Simulation summary

Q: What does scalar-relativistic MP2 give for the Al + Te system (two neutral atoms in free space) (zero of energy at infinitely separated atoms, lowest electronic state obtained) (remark: not checked against measurements)?
A: The pair potential V(r) at r = 1.2 Å is 50.73 eV, the pair potential V(r) at r = 1.3 Å is 34.38 eV, the pair potential V(r) at r = 1.4 Å is 22.94 eV, the pair potential V(r) at r = 1.5 Å is 14.71 eV, the pair potential V(r) at r = 1.6 Å is 8.757 eV and the pair potential V(r) at r = 1.8 Å is 1.525 eV.

Task: estimate the optB88-vdW//r2SCAN+rVV10 result for 3-hexyne adsorbed on amorphous TiO2 with 4.1 OH per nm² (1.46 nm² cell) (remark: not checked against measurements; one patch of a glass that a learned potential made).
Answer: molecular ΔE_ads (negative for binding) -1.09 eV

Task: estimate the LAK on r2SCAN geometries result for an In atom (bonded to 5 O at 2.09 to 2.24 Å) in amorphous In-Ga-Zn oxide (In:Ga:Zn = 2:2:1) (defect-free, quenched sample 8) (remark: such values missed their lab check, which had only other elements; a learned potential made the glass).
Answer: ¹¹⁵In NMR quadrupolar coupling parameter C_Q 192 MHz

Task: estimate the B2GP-PLYP-D3(BJ)//ωB97X-D3(BJ) result for gaseous [GaI3]2 (name: gallium triiodide dimer).
Answer: VIE 8.97 eV